| crystal | space group | method | result |
|---|---|---|---|
| monoclinic Cs2SrSn2S4 | C2/m, #12 | PET-MAD-S 1.6 (machine-learned potential) | heat of formation -1.30 eV atom⁻¹ |
| orthorhombic BaGa2S2Te2 | Cccm, #66 | r²SCAN | highest phonon frequency at q = 0 for the cell used in the calculation 355.4 cm-1 |